Calculated properties

r2SCAN on r2SCAN+rVV10 geometries run on clean TiN(100), C atom (bonded to 3 H and C; one of 3 alike) of intact adsorbed GaEt3, adsorbate coverage of 0.86 per nm² (remark: the hole is probably overscreened in this small cell) finished: Bader charge of C with the core hole (hole charge included) = -1.13 e, Bader electrons gained by the adsorbate upon core-hole creation (overestimates the charge transfer) = 0.46